DFT results

ZrIn₂ [I4₁/amd], r2SCAN-relaxed structure by LAK + Boltzmann transport with a constant mean free path (remark: the same calculation in r2SCAN missed its lab check) => apparent carrier density from the size of the mean Hall coefficient at 295 K 1.65 ×10²² cm⁻³, Hall mobility at 295 K per nm of mean free path 1.50 cm²/(V s)